DFT results

Q: What does PBEsol give for MgZn5O6 [P3m1]?
A: The calculated smallest direct gap is 1.166 eV.

Q: What does B3LYP give for Y2ScGaAlN5 [Cm]?
A: The calculated smallest direct gap is 3.026 eV.

Task: estimate the HSE06 result for SrPbSnTiO6 [I-4] (-1.5% biaxial strain in the (100) plane).
Answer: calculated smallest direct gap 4.560 eV

In the lab, La2Ti2O7 (monoclinic perovskite, P21) shows a band gap of 3.8 eV.
Task: estimate the LDA result for pyrochlore La₂Ti₂O₇.
Answer: calculated smallest direct gap 2.754 eV

Task: estimate the LDA result for Ge₃Sn₃N₈ [No. 174].
Answer: calculated smallest direct gap 0.813 eV

Q: What does HSEsol give for SnGeS₄ [No. 164]?
A: The calculated smallest direct gap is 1.798 eV.

Experimentally, unstrained MgO (rock-salt, Fm-3m) has a band gap of 7.8 eV (approximate).
Q: What does GW (G0W0 from PBE) give for wurtzite MgO [P63mc] (+1.6% uniaxial strain along [0001])?
A: The calculated smallest direct gap is 5.713 eV.

Task: estimate the r2SCAN result for InAl₃As₄ [No. 38] (-1.5% (010) biaxial strain).
Answer: calculated smallest direct gap 1.443 eV

Q: What does HSEsol give for a nanosheet of Sc₂Ge₂S₅?
A: The calculated smallest direct gap is 1.456 eV.

Task: estimate the HSE06@PBE result for SnPTe₃ [No. 14].
Answer: calculated smallest direct gap 1.080 eV

Q: What does PBEsol give for Y₂HfZrO₇ [No. 8] (in the Y₂HfGeO₇ lattice)?
A: The calculated smallest direct gap is 4.294 eV.

Q: What does rSCAN give for a nanosheet of Sb₄Se₃Te₃ (-3% equibiaxial in-plane strain)?
A: The calculated smallest direct gap is 0.676 eV.